LDA predicts that AgSn (Pm-3m, cubic) has a density of states within about 0.2 eV of the Fermi level of 0.351 states/eV per atom and a mean Fermi velocity of 12.23 10⁵ m/s.
HSE06 gives Ta2NiSi2 (P4/mbm, tetragonal) a density of states within about 0.2 eV of the Fermi level of 0.360 states/eV per atom.
LDA (VWN) gives LaPd5Al4 (P4/mmm, tetragonal) a density of states within about 0.2 eV of the Fermi level of 0.364 states/eV per atom.
HSE06 predicts that Ca4Zn2N2BiSb (P4/mmm, tetragonal) (applied [001]–[110] shear of +1.5%) has a density of states within about 0.2 eV of the Fermi level of 0.066 states/eV per atom.
GFN1-xTB (tight binding) gives NbWMoSe6 (Cm, monoclinic) (biaxially strained by -3% in the (010) plane) a density of states within about 0.2 eV of the Fermi level of 0.783 states/eV per atom.
PBEsol gives Fe6In2SnSb (P-6m2, hexagonal) (at the lattice parameters of Pd6In2SnSb) a density of states within about 0.2 eV of the Fermi level of 0.868 states/eV per atom, a spin polarisation near the Fermi level of -52.65 % and a largest spin moment on one atom of 2.649 μB.
PBEsol gives Ta2CrZn (P4/mmm) a density of states within about 0.2 eV of the Fermi level of 0.445 states/eV per atom, a mean Fermi velocity of 2.854 10⁵ m/s, a shear modulus (Hill average) of 68.23 GPa, a Young's modulus (Hill average) of 183.8 GPa, an elastic constant C11 of 322.1 GPa and an elastic constant C12 of 145.8 GPa.
LDA predicts that Pd2Au2Sn (P3m1, trigonal) has a density of states within about 0.2 eV of the Fermi level of 0.396 states/eV per atom.